Compound, Space group, System, Theory, Remark, Result
MoTaGe2Si2, Amm2, -, LDA, -, volume 14.5 Å³ per atom
Sc4As3S, Cmmm, -2% biaxial strain in the (001) plane, PET-MAD-S 1.6 (machine-learned potential), -, lowest optical phonon at the zone centre (negative if imaginary) 101.9 cm⁻¹
HgV3, Pm-3n, -, HSE06, doubtful, volume 14.9 Å³ per atom
LuLiC, F-43m, -, LDA, -, hole mass (harmonic mean over directions) 0.782 m_e